Task: estimate the PET-OMAD-S (machine-learned potential) result for TiTa2Mo3 in No. 123.
Answer: mean atomic volume 16.0 Å³/atom

Q: What does rVV10 give for ordered As2Se1.5Te1.5 in No. 8 ((100) biaxial strain, ε = -2%)?
A: The mean atomic volume is 26.6 Å³/atom.